Computed values

C19H15N3O [P-1] was studied in r2SCAN+rVV10, where its occupation n_2p per C atom equals 2.7, its occupied C 2p band centre relative to the VBM equals -5.44 eV, its occupation n_1s per H atom equals 0.7, its occupied H 1s band centre relative to the VBM equals -5.86 eV, its occupation n_2p per O atom equals 4.1 and its occupied O 2p band centre relative to the VBM equals -4.90 eV. Ga6Gd [P4/nbm] was studied in r2SCAN, where its occupation n_4p per Ga atom equals 2.0 and its centre of gravity of the occupied Ga 4p states with respect to the Fermi energy equals -3.85 eV. InMnPd2 [Fm-3m] was studied in r2SCAN, where its occupation n_5p per In atom equals 2.4 and its centre of gravity of the occupied In 5p states with respect to the Fermi energy equals -3.40 eV. Within r2SCAN, CuPaPb2S5 [Cmc2_1] is found to have an occupation n_5f per Pa atom of 1.7, an occupied Pa 5f band centre relative to the VBM of -1.89 eV, an occupation n_3p per S atom of 4.6 and an occupied S 3p band centre relative to the VBM of -2.84 eV. Within r2SCAN, Sc2Pd5Zn [Pbam] is found to have an occupation n_3d per Sc atom of 1.8, a centre of gravity of the occupied Sc 3d states with respect to the Fermi energy of -3.52 eV, an occupation n_4d per Pd atom of 9.3, a centre of gravity of the occupied Pd 4d states with respect to the Fermi energy of -3.92 eV, an occupation n_3d per Zn atom of 10 and a centre of gravity of the occupied Zn 3d states with respect to the Fermi energy of -7.79 eV. Within r2SCAN, Co6InZr12 [Im-3] is found to have an occupation n_5p per In atom of 2.7 and a centre of gravity of the occupied In 5p states with respect to the Fermi energy of -2.24 eV. Within r2SCAN, Y7O6F9 [C2] is found to have an occupation n_4d per Y atom of 1.1, an occupied Y 4d band centre relative to the VBM of -3.01 eV, an occupation n_2p per O atom of 4.9, an occupied O 2p band centre relative to the VBM of -1.52 eV, an occupation n_2p per F atom of 5.6 and an occupied F 2p band centre relative to the VBM of -4.22 eV. C14H24FeKN8 [I4/m] was studied in r2SCAN+rVV10, where its occupation n_3p per K atom equals 6.0, its occupied K 3p band centre relative to the VBM equals -12.06 eV, its occupation n_3d per Fe atom equals 6.6, its occupied Fe 3d band centre relative to the VBM equals -2.11 eV, its occupation n_2p per C atom equals 2.9 and its occupied C 2p band centre relative to the VBM equals -4.57 eV. C12H18Cl2N2O2 [P-1] was studied in r2SCAN+rVV10, where its occupation n_2p per N atom equals 2.8, its occupied N 2p band centre relative to the VBM equals -6.12 eV, its occupation n_3p per Cl atom equals 5.7 and its occupied Cl 3p band centre relative to the VBM equals -0.44 eV. AcClO4Ru [C2/m] was studied in r2SCAN, where its occupation n_3p per Cl atom equals 5.4, its occupied Cl 3p band centre relative to the VBM equals -1.85 eV, its occupation n_2p per O atom equals 4.6 and its occupied O 2p band centre relative to the VBM equals -3.85 eV. As2CaO7V [P2_1/c] was studied in r2SCAN+U, where its occupation n_3d per V atom equals 3.0, its occupied V 3d band centre relative to the VBM equals -3.23 eV, its occupation n_4s per As atom equals 0.9, its occupied As 4s band centre relative to the VBM equals -8.36 eV, its occupation n_4p per As atom equals 1.4 and its occupied As 4p band centre relative to the VBM equals -5.43 eV. Within r2SCAN, Rb2HPO4·2H2O [P2_1/c] is found to have an occupation n_4p per Rb atom of 6.0, an occupied Rb 4p band centre relative to the VBM of -8.67 eV, an occupation n_1s per H atom of 0.4, an occupied H 1s band centre relative to the VBM of -6.58 eV, an occupation n_3p per P atom of 1.1 and an occupied P 3p band centre relative to the VBM of -4.50 eV. Within r2SCAN, tetragonal copper manganese arsenide is found to have an occupation n_3d per Mn atom of 5.5, a centre of gravity of the occupied Mn 3d states with respect to the Fermi energy of -3.94 eV, an occupation n_3d per Cu atom of 9.7, a centre of gravity of the occupied Cu 3d states with respect to the Fermi energy of -4.00 eV, an occupation n_4s per As atom of 1.7 and a centre of gravity of the occupied As 4s states with respect to the Fermi energy of -12.49 eV. monoclinic chromium(III) chloride was studied in r2SCAN+U+rVV10, where its occupation n_3d per Cr atom equals 4.5, its occupied Cr 3d band centre relative to the VBM equals -2.23 eV, its occupation n_3p per Cl atom equals 5.4 and its occupied Cl 3p band centre relative to the VBM equals -2.28 eV. Fe6CoIr [Cmmm] was studied in r2SCAN, where its occupation n_3d per Fe atom equals 6.7, its centre of gravity of the occupied Fe 3d states with respect to the Fermi energy equals -2.70 eV, its occupation n_3d per Co atom equals 7.8, its centre of gravity of the occupied Co 3d states with respect to the Fermi energy equals -2.65 eV, its occupation n_5d per Ir atom equals 8.1 and its centre of gravity of the occupied Ir 5d states with respect to the Fermi energy equals -3.47 eV. La5Mg3 [Cmmm] was studied in r2SCAN, where its occupation n_5d per La atom equals 2.6, its centre of gravity of the occupied La 5d states with respect to the Fermi energy equals -1.00 eV, its occupation n_4f per La atom equals 0.1 and its centre of gravity of the occupied La 4f states with respect to the Fermi energy equals -0.59 eV. Within r2SCAN+rVV10, C13H11CoNO6 [P-1] is found to have an occupation n_2p per C atom of 2.5, an occupied C 2p band centre relative to the VBM of -5.68 eV, an occupation n_2p per O atom of 4.8 and an occupied O 2p band centre relative to the VBM of -4.75 eV. As2GeNi8 [C2/m] was studied in r2SCAN, where its occupation n_3d per Ni atom equals 8.9, its centre of gravity of the occupied Ni 3d states with respect to the Fermi energy equals -1.93 eV, its occupation n_4s per Ge atom equals 1.5, its centre of gravity of the occupied Ge 4s states with respect to the Fermi energy equals -10.09 eV, its occupation n_4p per Ge atom equals 3.2 and its centre of gravity of the occupied Ge 4p states with respect to the Fermi energy equals -4.65 eV. Within r2SCAN, C3Ti5V [Cmmm] is found to have an occupation n_3d per Ti atom of 2.8, a centre of gravity of the occupied Ti 3d states with respect to the Fermi energy of -1.90 eV, an occupation n_3d per V atom of 3.8, a centre of gravity of the occupied V 3d states with respect to the Fermi energy of -1.94 eV, an occupation n_2p per C atom of 3.4 and a centre of gravity of the occupied C 2p states with respect to the Fermi energy of -3.52 eV. Within r2SCAN, ZnNbF6 [P312] is found to have an occupation n_3d per Zn atom of 10, an occupied Zn 3d band centre relative to the VBM of -6.77 eV, an occupation n_4d per Nb atom of 2.5, an occupied Nb 4d band centre relative to the VBM of -5.59 eV, an occupation n_2p per F atom of 5.6 and an occupied F 2p band centre relative to the VBM of -6.70 eV. NpS6Sr2U [P2_1/c] was studied in r2SCAN+rVV10, where its occupation n_3p per S atom equals 4.7 and its occupied S 3p band centre relative to the VBM equals -2.69 eV. Within r2SCAN, ScAg3 [Pm-3n] is found to have an occupation n_3d per Sc atom of 2.0, a centre of gravity of the occupied Sc 3d states with respect to the Fermi energy of -2.23 eV, an occupation n_4d per Ag atom of 9.8 and a centre of gravity of the occupied Ag 4d states with respect to the Fermi energy of -5.36 eV. Within r2SCAN, ordered Hf0.8Ti0.2Ru [P4/mmm] is found to have an occupation n_5d per Hf atom of 2.9, a centre of gravity of the occupied Hf 5d states with respect to the Fermi energy of -3.13 eV, an occupation n_3d per Ti atom of 2.7, a centre of gravity of the occupied Ti 3d states with respect to the Fermi energy of -2.67 eV, an occupation n_4d per Ru atom of 7.4 and a centre of gravity of the occupied Ru 4d states with respect to the Fermi energy of -2.93 eV. Mg3PdRu2Sn3 [P-62m] was studied in r2SCAN, where its occupation n_4d per Ru atom equals 7.8, its centre of gravity of the occupied Ru 4d states with respect to the Fermi energy equals -1.89 eV, its occupation n_4d per Pd atom equals 9.6, its centre of gravity of the occupied Pd 4d states with respect to the Fermi energy equals -3.61 eV, its occupation n_5s per Sn atom equals 1.5 and its centre of gravity of the occupied Sn 5s states with respect to the Fermi energy equals -7.89 eV. CuIn3Sn [C2/m] was studied in r2SCAN, where its occupation n_5s per Sn atom equals 1.6, its centre of gravity of the occupied Sn 5s states with respect to the Fermi energy equals -6.79 eV, its occupation n_5p per Sn atom equals 2.6 and its centre of gravity of the occupied Sn 5p states with respect to the Fermi energy equals -3.23 eV. Within r2SCAN+rVV10, C12H8Cl2N4Ni [Fdd2] is found to have an occupation n_3d per Ni atom of 8.3, an occupied Ni 3d band centre relative to the VBM of -1.69 eV, an occupation n_2p per C atom of 2.6, an occupied C 2p band centre relative to the VBM of -5.56 eV, an occupation n_2p per N atom of 3.4 and an occupied N 2p band centre relative to the VBM of -4.17 eV. Ga4La [I4/mmm] was studied in r2SCAN, where its occupation n_4p per Ga atom equals 2.1 and its centre of gravity of the occupied Ga 4p states with respect to the Fermi energy equals -3.84 eV. GeNi16P5 [P-1] was studied in r2SCAN, where its occupation n_3p per P atom equals 3.8 and its centre of gravity of the occupied P 3p states with respect to the Fermi energy equals -6.03 eV. Ba3BiAs [Cmmm] was studied in r2SCAN+rVV10, where its occupation n_4s per As atom equals 1.8, its centre of gravity of the occupied As 4s states with respect to the Fermi energy equals -9.43 eV, its occupation n_4p per As atom equals 5.0 and its centre of gravity of the occupied As 4p states with respect to the Fermi energy equals -1.54 eV. CaFeInO4 [Cmcm] was studied in r2SCAN+U, where its occupation n_3d per Fe atom equals 5.7, its occupied Fe 3d band centre relative to the VBM equals -5.08 eV, its occupation n_5s per In atom equals 0.6, its occupied In 5s band centre relative to the VBM equals -4.73 eV, its occupation n_5p per In atom equals 0.8 and its occupied In 5p band centre relative to the VBM equals -3.02 eV. Within r2SCAN, Au3Ba6Ge [P2_1/m] is found to have an occupation n_5p per Ba atom of 6.0, a centre of gravity of the occupied Ba 5p states with respect to the Fermi energy of -14.39 eV, an occupation n_5d per Au atom of 9.9, a centre of gravity of the occupied Au 5d states with respect to the Fermi energy of -4.80 eV, an occupation n_4s per Ge atom of 1.8 and a centre of gravity of the occupied Ge 4s states with respect to the Fermi energy of -7.23 eV. Within r2SCAN, Ga6Mg22Sr [Fm-3m] is found to have an occupation n_4s per Ga atom of 1.7, a centre of gravity of the occupied Ga 4s states with respect to the Fermi energy of -6.53 eV, an occupation n_4p per Ga atom of 4.0 and a centre of gravity of the occupied Ga 4p states with respect to the Fermi energy of -2.35 eV.